the gas-phase insertion InCl3 + SiF2 → In(SiClF2)Cl2 / ωB97X-D3(BJ) / reaction entropy at 298 K and 1 bar -146.7 J/(mol K) / zero-point contribution to the reaction enthalpy 7.6 kJ/mol